Computed values

initially bare monoclinic HfO$_2$ ($\bar{1}$11) surface at a HBr coverage of 0.8 nm⁻², periodic surface cell, 1.31 nm² in area by r2SCAN+rVV10 -> mean Bader charge (added Br bonded to 1 Hf) -0.70 e, mean Br-Hf bond length (added Br bonded to 1 Hf) 2.713 Å
initially unpassivated copper (111) surface with fluorine adsorbed to an areal density of 1.5 atoms/nm², periodic surface cell, 0.66 nm² in area by r2SCAN+rVV10 -> mean Bader charge (added F bonded to 3 Cu, in an fcc hollow) -0.72 e, mean F-Cu bond length (added F bonded to 3 Cu, in an fcc hollow) 2.050 Å
Si(111), with one H on each top Si atom, after adsorbing 1.7 H per nm², 1.15 nm² cell by r2SCAN+rVV10 (remark: a rebuilt layer, which a real surface needn't reach) -> mean Bader charge (added H bonded to 1 Si) -0.67 e, mean H-Si bond length (added H bonded to 1 Si) 1.498 Å
HBr-adsorbed AlN(10$\bar{1}$0) (surface density 1.1 HBr nm⁻², no preadsorbed species), periodic surface cell, 0.93 nm² in area by r2SCAN+rVV10 -> mean Bader charge (added Br bonded to 1 Al) -0.83 e, mean Br-Al bond length (added Br bonded to 1 Al) 2.307 Å
initially clean α-Al$_2$O$_3$(0001) surface after adsorption of 2.9 HCl molecules per nm², periodic surface cell, 1.37 nm² in area by r2SCAN+rVV10 -> mean Bader charge (added Cl bonded to 1 Al) -0.83 e, mean Cl-Al bond length (added Cl bonded to 1 Al) 2.100 Å
initially bare (110) surface of rutile TiO$_2$ after exchanging 2.6 oxygen atoms per square nanometer for 2 chlorine atoms apiece, periodic surface cell, 1.15 nm² in area by r2SCAN+rVV10 (remark: a rebuilt layer, which a real surface needn't reach; sensitive to the slab's thickness) -> mean Bader charge (added Cl bonded to 1 Ti) -0.50 e, mean Cl-Ti bond length (added Cl bonded to 1 Ti) 2.209 Å
hydroxylated MgO(111) surface (13.1 bridging OH per nm²) after adsorption of 6.6 HF per nm², periodic surface cell, 0.92 nm² in area by r2SCAN+rVV10 (remark: a rebuilt layer, which a real surface needn't reach) -> mean Bader charge (added F bonded to 3 Mg) -0.91 e, mean F-Mg bond length (added F bonded to 3 Mg) 1.994 Å